DFT results

Q: What does HSE06 give for V_O near the Si<sub>4</sub>O<sub>5</sub>N<sub>2</sub>/Si(001) interface (at a depth of 4.3 Å in amorphous Si<sub>4</sub>O<sub>5</sub>N<sub>2</sub> from interface 1, 2-fold coordinated by Si) (remark: one site in one model)?
A: The M<sub>tot</sub> (spin) for charge state 0 is 0.00 μB and the minimum silicon–silicon separation across the vacancy in the 0 charge state is 2.48 Å.

Q: What does HSE06 give for V_N near the Al<sub>0.5</sub>Ga<sub>0.5</sub>N/GaN(0001) interface, with the Al<sub>0.5</sub>Ga<sub>0.5</sub>N pseudomorphic (6.2 Å deep in GaN from interface 2, the N-polar (000-1) face of GaN in contact with Al<sub>0.5</sub>Ga<sub>0.5</sub>N, 4-fold Ga coordinated) (remark: one site in one model)?
A: The M<sub>tot</sub> (spin) for charge state -1 is 0.00 μB and the minimum gallium–gallium separation across the vacancy in the -1 charge state is 2.66 Å.

Q: What does HSE06 give for Hf_Zr point defect in suspended monolayer 1T-ZrS<sub>2</sub> (remark: such sites, shapes and spins missed their lab check)?
A: The total magnetic moment (spin only) in charge state +2 is 0.0 μB, the nearest-neighbor Hf–S distance in charge state +2 is 2.46 Å, the Q<sub>B</sub>(Hf) at q = +2 is 2.24 e, the total magnetic moment (spin only) in charge state 0 is 0.0 μB, the nearest-neighbor Hf–S distance in charge state 0 is 2.55 Å and the Q<sub>B</sub>(Hf) at q = 0 is 2.29 e.

Task: estimate the HSE06 result for the H interstitial near the amorphous Al<sub>2</sub>O<sub>3</sub>/bixbyite In<sub>2</sub>O<sub>3</sub>(001) interface (7.3 Å into the bixbyite In2O3 from interface 1, bonded to 1 O at charge +1, bonded to 2 In at charge -1) (remark: one site in one model; its depth differs with its charge).
Answer: M<sub>tot</sub> (spin) for charge state +1 0.00 μB, distance from the H atom to its nearest bonded neighbor, O, in the +1 charge state 0.988 Å and intrinsic atomic orbital (IAO) partial charge of H in charge state +1 0.37 e